First-principles data

We ran PBEsol on monoclinic Sc₅Cu₂ (space group No. 15) and found that its mean density of states in a window of roughly ±0.4 eV centred on E_F is 1.050 states/eV per atom.
When trigonal K₃Ta₂PbO₉ (space group No. 164) is calculated with HISS, the mean density of states in a window of roughly ±0.4 eV centred on E_F is 0.392 states/eV per atom.
We ran r2SCAN+rVV10 on hexagonal Ni₃GeTe₂ (space group No. 194) and found that its mean density of states in a window of roughly ±0.4 eV centred on E_F is 0.540 states/eV per atom.
We ran r2SCAN+D3(BJ)-ATM on ZnOsF6 (space group R-3) (remark: doubtful: the run may have ended in a false, metastable or unconverged electronic or spin state) and found that its mean density of states in a window of roughly ±0.4 eV centred on E_F is 0.368 states/eV per atom, its spin polarisation near the Fermi level is -100 % and its largest atomic spin magnetic moment is 1.203 μB.
When MgNi2Sb (space group Fm-3m) is calculated with LDA, the mean density of states in a window of roughly ±0.4 eV centred on E_F is 0.476 states/eV per atom.
When the point defect Sc_Ru in B2 TiRu (space group No. 221) (6.25% Sc) is calculated with PBEsol, the mean density of states in a window of roughly ±0.4 eV centred on E_F is 0.461 states/eV per atom.
When the point defect Li_Cr in cubic Laves phase TaCr₂ (6.25% Li) is calculated with PBEsol, the mean density of states in a window of roughly ±0.4 eV centred on E_F is 0.839 states/eV per atom.
We ran r2SCAN on the neutral point defect Rhᵢ in trigonal BaIrRhO₆ (space group No. 149) (27-atom cell) (remark: doubtful: the average over energy may be far from the value at the Fermi level itself, and can even change the other way) and found that its mean density of states in a window of roughly ±0.4 eV centred on E_F is 0.535 states/eV per atom.
When tetragonal TiVRu (space group No. 107) is calculated with HSE06, the mean density of states in a window of roughly ±0.4 eV centred on E_F is 0.358 states/eV per atom.
When the point defect Li_Nb in cubic NbRu₂Al (space group No. 225) (25% Li) is calculated with r2SCAN+SOC, the mean density of states in a window of roughly ±0.4 eV centred on E_F is 0.585 states/eV per atom.
We ran r2SCAN+SOC on tetragonal TaNbSn₄ (space group No. 140) and found that its mean density of states in a window of roughly ±0.4 eV centred on E_F is 0.521 states/eV per atom.
We ran WC on Hg substituting for Zn in Mg5Zn (space group R32) (1 in 8) (remark: doubtful) and found that its mean density of states in a window of roughly ±0.4 eV centred on E_F is 0.323 states/eV per atom.
We ran WC on a neutral Zn-on-Mg antisite in MgAu2ZnAl (space group P3m1) (30-atom cell) and found that its mean density of states in a window of roughly ±0.4 eV centred on E_F is 0.245 states/eV per atom.
When the neutral point defect Si_Pt in tetragonal Nb₂PtSi₂ (space group No. 127) (30-atom cell) is calculated with r2SCAN+rVV10, the mean density of states in a window of roughly ±0.4 eV centred on E_F is 0.517 states/eV per atom.
We ran r2SCAN+D3(BJ)-ATM on the neutral point defect Hᵢ in cubic Ca₆YSe₈ (space group No. 225) (30-atom cell) and found that its mean density of states in a window of roughly ±0.4 eV centred on E_F is 0.286 states/eV per atom.
We ran optB86b-vdW on Mg3HfTi2Pd6 (space group Cmmm) and found that its mean density of states in a window of roughly ±0.4 eV centred on E_F is 0.859 states/eV per atom.
We ran r2SCAN+SOC on orthorhombic YCo₂AlC (space group No. 63) and found that its mean density of states in a window of roughly ±0.4 eV centred on E_F is 0.571 states/eV per atom.
When hexagonal Hf₄BiAsP₂ (space group No. 187) is calculated with LDA, the mean density of states in a window of roughly ±0.4 eV centred on E_F is 0.290 states/eV per atom.
When Ir substituting for Co (site 5 of 7) in Co7Pd4Ni5 (space group Pmm2) (14.3% Ir) is calculated with PBEsol, the mean density of states in a window of roughly ±0.4 eV centred on E_F is 1.217 states/eV per atom, the spin polarisation near the Fermi level is -58.83 %, the total magnetic moment per cell is 15.74 μB and the largest atomic spin magnetic moment is 1.872 μB.
When a neutral Sn-on-Ca antisite (site 1 of 3) in Ca5Au2Sn (space group Fmmm) (32-atom cell) is calculated with HSE06, the mean density of states in a window of roughly ±0.4 eV centred on E_F is 0.482 states/eV per atom.
When Te substituting for P (site 1 of 2) in B7N5P2 (space group R3m) (25% Te) is calculated with GFN1-xTB (tight binding), the mean density of states in a window of roughly ±0.4 eV centred on E_F is 0.044 states/eV per atom.
When monoclinic TaMo₃S₆Te₂ (space group No. 8) is calculated with HISS, the mean density of states in a window of roughly ±0.4 eV centred on E_F is 0.181 states/eV per atom.
When Zr2Ta3Ir (space group P63/mmc) is calculated with r2SCAN+SOC, the mean density of states in a window of roughly ±0.4 eV centred on E_F is 0.677 states/eV per atom.
When the neutral point defect Cu_Pt in orthorhombic Pt₂Cu₅Ge (space group No. 55) (32-atom cell) is calculated with r2SCAN, the mean density of states in a window of roughly ±0.4 eV centred on E_F is 0.323 states/eV per atom.
When tetragonal Fe₅Co₃ (space group No. 123) is calculated with BEEF-vdW, the mean density of states in a window of roughly ±0.4 eV centred on E_F is 0.609 states/eV per atom, the spin polarisation near the Fermi level is -48.79 % and the largest atomic spin magnetic moment is 2.705 μB.
When the neutral point defect V_P (3-fold site) in tetragonal La₂Ni₃P₄ (space group No. 115) (36-atom cell) is calculated with PBEsol, the mean density of states in a window of roughly ±0.4 eV centred on E_F is 0.445 states/eV per atom.
When a neutral Cu vacancy (next to 1 Au, 6 Cu and 4 Ga) in Au3Cu7Ga4 (space group P-1) (28-atom cell) is calculated with HSE06, the mean density of states in a window of roughly ±0.4 eV centred on E_F is 0.241 states/eV per atom.
When the point defect Co_Ni in monoclinic Hf₃NiSi₃ (space group No. 12) (1 in 6) is calculated with HSE06, the mean density of states in a window of roughly ±0.4 eV centred on E_F is 0.326 states/eV per atom.
When tetragonal Ta₂Cu₃ (space group No. 139) is calculated with PBEsol, the mean density of states in a window of roughly ±0.4 eV centred on E_F is 0.758 states/eV per atom.
When a neutral S interstitial in WTiSn2S8 (space group C2/m) (24-atom cell) is calculated with HSE06 (remark: doubtful: the cell's symmetry or starting geometry may have kept it from a lower structure), the mean density of states in a window of roughly ±0.4 eV centred on E_F is 0.292 states/eV per atom.
When cubic Ni₇Al (space group No. 225) is calculated with r2SCAN, the mean density of states in a window of roughly ±0.4 eV centred on E_F is 0.970 states/eV per atom, the spin polarisation near the Fermi level is -61.41 % and the largest atomic spin magnetic moment is 0.826 μB.
When the neutral point defect Bᵢ in monoclinic HfTiMo₂N₂ (space group No. 6) (24-atom cell) is calculated with MS-B86bl, the mean density of states in a window of roughly ±0.4 eV centred on E_F is 0.452 states/eV per atom.